Computed values

Task: estimate the OFR2 result for a neutral O vacancy (3-fold site) in YWO4 (No. 15) (24-atom supercell, elemental reference states) (remark: doubtful: it includes the strain energy of another functional's geometry).
Answer: formation energy E_f 5.3 eV

Task: estimate the HSE06 result for P substituting for S (site 2 of 3) in Cd6S5Se (No. 21) (1 out of 10).
Answer: calculated widest band gap in the vicinity of the Fermi level 1.262 eV and calculated occupied-unoccupied gap 0.000 eV

Task: estimate the PBEsol result for the neutral N interstitial in Pd2Te3 (No. 148) (supercell size: 40 atoms, chemical potential limit: Pd-rich) (remark: doubtful).
Answer: formation energy E_f 2.6 eV

Q: What does r2SCAN give for the (001) face of BTO (No. 12) (12.1 Å slab)?
A: The ionization potential is 6.3 eV.